First-principles data

C-doped Σ3 (111)[1-10] symmetric tilt grain boundary in bcc Nb, solute concentration at the boundary of 1 atom/0.76 nm² | DFT (r2SCAN) (remark: not checked against measurements; a lower structure of the clean boundary exists; the host has moments that may be an artifact) | FS segregation energy with the solute in its most stable site on either fracture surface, interstitial site in bulk Nb as zero (negative = bound): 0.02 eV